First-principles data

Within mBEEF, the Br_{S} defect (next to 3 Mo) in ordered W0.5Mo0.5STe (space group R3m, no. 160) (1 in 8) (remark: doubtful: it includes the strain energy of another functional's geometry) is found to have a substitution energy of 1.16 eV.